Within DFT-PBEsol, TlSe-type In<sub>0.5</sub>Ga<sub>0.5</sub>Te (remark: doubtful) is found to have a lowest zone-center optical phonon frequency (negative if imaginary) of -41.30 1/cm.
Within r2SCAN+SOC, VMoIrCu (No. 47) is found to have a V/N of 13.5 Å³ per atom.
RhCuAl<sub>2</sub> (No. 186) was studied in hybrid DFT (HSE06), where its calculated bandgap equals 0.00 eV.
In<sub>3</sub>Al<sub>2</sub>NP<sub>4</sub> (No. 160) was studied in GFN1-xTB (tight binding) (remark: without LO-TO splitting), where its highest-frequency Γ mode without LO–TO splitting equals 534 1/cm.